Calculated properties

We ran HSE06 on Os_Si in 4H-SiC (P6_3mc, No. 186) (4H polytype, charge -1, spin 1/2, on the hexagonal site of Si, about Cs symmetry, nucleus: C with 3 Si at 1.83 to 1.84 Å and 1 Os at 2.06 Å, 2.06 Å from the atom with the most spin) and found that its principal ¹³C hyperfine value (smallest in size) is 0.84 MHz, its principal ¹³C hyperfine value (middle in size) is 1.05 MHz, its principal ¹³C hyperfine value (largest in size) is 15.2 MHz and its core-polarization part of the isotropic ¹³C hyperfine coupling is -4.33 MHz.
When substitutional vanadium in diamond (C) (charge 0, spin 1/2, about D2d symmetry, nucleus: C with 4 C at 1.54 to 1.56 Å, 2.96 Å from the atom with the most spin, mean of 8 alike) is calculated with HSE06, the principal ¹³C hyperfine value (smallest in size) is -0.62 MHz, the principal ¹³C hyperfine value (middle in size) is -0.83 MHz, the principal ¹³C hyperfine value (largest in size) is 1.73 MHz and the core-polarization part of the isotropic ¹³C hyperfine coupling is 0.12 MHz.